r²SCAN molecular dynamics run on (111) surface of copper, initially bare, with 4.6 fluorine atoms added per square nanometer, recoil ejection of CuF from the surface, kick along the outward normal to the group CuF as a whole with ligands that it shared with its neighbours, which has 9 Cu-Cu and 2 F-Cu bonds to the surface and whose Cu lies 1.45 Å below the highest atom, 0.66 nm² cell at 0 K, one trajectory after a recoil of 5.387 eV (remark: may be off, as the trajectory didn't conserve energy well) finished: upward displacement of the CuF after 155.03 fs = 3.52 Å